DFT results

When a (010)-oriented surface of Li3Tl2Br5 in C2/m (6.3 Å thick film) is calculated with DFT-HSE06, the ionization potential is 6.76 eV.
In the lab, bulk Si (cubic, Fd-3m) shows a band gap of 1.12 eV (298 K). When the (010) surface of Si in P21/m (11.5 Å film, hydrogen-capped) is calculated with TASK, the calculated band-gap energy is 1.98 eV.